First-principles data

At the r2SCAN meta-GGA level, Be on Si's site next to interstitial H in 4H-SiC (space group P63mc) (4H polytype, charge -1, nearly C3v symmetry, local vibrational mode: the highest of 4, mainly a stretch of C-H) (remark: rough, as the stretch pulls hard on its neighbours) shows a harmonic wavenumber of 3325 cm-1, a harmonic wavenumber (D in place of the defect's H) of 2420 cm-1 and a harmonic wavenumber (¹³C in place of ¹²C at a C 1.07 Å from the defect's H) of 3317 cm-1. According to ωB97M-V//ωB97X-D3(BJ), the gas-phase dissociation AlH(OtBu)⁻ → AlH⁻ + OtBu (remark: not checked against measurements) has a dissociation energy at 0 K of 4.49 eV. At the r²SCAN+rVV10 level, Pca2₁ HfO$_{2}$ with 6.25% Sc on cation sites, compensated by vacancies on 1.56% of O sites ((111)-oriented film at -1% biaxial strain, single Hf$_{30}$Sc$_{2}$O$_{63}$ special quasirandom structure) shows a volume per cation site of 32.76 Å³, a mean polar displacement of the anions from their fluorite sites of 0.279 Å and a mean in-plane stress (positive if tensile) of -4.0 GPa. At the LAK on r²SCAN geometries level, an In atom (bonded to 5 O; 3.25 Å from the defect) at interstitial H (charge +1; as a hydroxyl; nearest metals In at 2.6 Å, In at 2.6 Å, In at 2.7 Å, In at 3.1 Å and In at 3.3 Å) in amorphous In$_{2}$O$_{3}$ (a-In$_{2}$O$_{3}$) (remark: such values missed their lab check, which had only other elements; a learned potential made the glass) shows a quadrupole coupling C_Q of ¹¹⁵In of -113 MHz. At the r²SCAN+rVV10 level, MoCl5 adsorbed on a full inhibitor layer of 1-hexene (bound by BuCHCH2 → C6H11* + ½ H2; 3.4 per nm²) on clean W(110) surface (supercell area of 1.48 nm²) (remark: not checked against measurements; it binds more strongly between the inhibitors; the adsorbed precursor is ionized, so this holds only at about one per cell) shows a molecular adsorption energy (negative if bound) of -2.31 eV. According to RPBE on rescaled r²SCAN geometries, a free-standing 3.05 nm thick (110) film of Nb (space group Im-3m) (13 atomic layers, 300 K, current along [1-1-1]) (remark: not checked against measurements) has a ballistic conductance per width of 58.2 G₀/nm, a ballistic conductance per cross-sectional area of 1.47 ×10¹⁵ S/m², a ratio to the bulk's ballistic conductance per area of 0.799 and a ratio to the bulk's conductivity (at the same constant relaxation time) of 0.666. According to CCSD(T)//ωB97X-D3(BJ), gaseous TiCl2I (name: dichloroiodotitanium) (remark: a large triples correction) has a vertical ionization energy of 8.65 eV. According to rev-vdW-DF2 with HSE06 band edges, substitutional P on the Si site in C40 molybdenum disilicide (chemical potentials referenced to the elemental phases) (remark: an unsure finite-size correction; not checked against measurements) has a formation energy with Fermi level in mid gap of 0.87 eV and a most stable charge with Fermi level in mid gap of 1 e. According to r2SCAN meta-GGA, LiNbO3 (space group R3c) (LiNbO3-type structure, in compression along [0001], other stresses relaxed) has a stiffness of the softest long-wavelength acoustic wave (at 14% compressive strain) of 15.4 GPa and a stiffness of the softest long-wavelength acoustic wave (at 16% compressive strain) of -1.2 GPa. At the ωB97M-V/SMD//B3LYP-D4 level, the first saddle point along the reaction coordinate for Si–Ge cleavage by OH⁻ in water (SiGe modeled as a SiH(SiH$_{3}$)$_{2}$-GeH$_{3}$ cluster) (3 further explicit waters, etchant at 1 mol/L, associative path; at this point: Si-O forms) shows a Si-Ge Wiberg bond order (bond to the leaving group) of 0.88, an intrinsic atomic orbital charge on the central Si of 0.20 e, an intrinsic atomic orbital charge on the leaving Ge of 0.11 e and a Si-O Wiberg bond order (forming bond) of 0.14. According to r²SCAN + SOC + Boltzmann transport with a constant mean free path, MgOs3B4 (space group Cmcm) (r2SCAN structure, axes a < c < b) (remark: the same calculation in r2SCAN missed its lab check; so anisotropic that a polycrystal's value can lie far from the mean) has an ordinary weak-field Hall coefficient at 295 K (negative if electron-like) (field along a) of -2.31 ×10⁻¹⁰ m³/C, an ordinary weak-field Hall coefficient at 295 K (negative if electron-like) (field along b) of 2.05 ×10⁻¹⁰ m³/C, an ordinary weak-field Hall coefficient at 295 K (negative if electron-like) (field along c) of -1.33 ×10⁻¹⁰ m³/C and an ordinary weak-field Hall coefficient at 295 K (negative if electron-like) (averaged over directions) of -0.531 ×10⁻¹⁰ m³/C. At the B2GP-PLYP-D3(BJ)//ωB97X-D3(BJ) level, electron-impact dissociative attachment of OsCl$_{4}$ gas forming OsCl$_{3}$ and Cl⁻ (remark: not checked against measurements; a ground state's spin is unsure) shows a thermochemical threshold energy at 0 K of -0.72 eV.